Calculated properties

When anatase TiO2 [I41/amd, No. 141] (biaxially strained by +3% in the (001) plane) is calculated with GFN1-xTB (tight binding), the E_strained − E_unstrained is 11.52 meV/atom and the mean biaxial stress (tension positive) is 5.932 GPa.